PBEsol run on Nb3Mo3Pt2 [R32] finished: energy of mixing from Mo3Pt and Nb3Pt in the Pm-3n structure = -10.09 meV/atom